We ran r2SCAN on an O vacancy with added N near the interface of amorphous SiO2 on amorphous InGaZnO4 (1.3 Å into the amorphous InGaZnO4 from interface 1) (remark: one site in one model; a metastable level in HSE06; the glass itself may hold the carrier; the passivant doesn't stay bonded at the defect; includes a wider rearrangement of the stack; the same calculation in HSE06 missed its lab check) and found that its +3/+2 CTL referenced to the VBM of amorphous InGaZnO4 is 0.86 eV.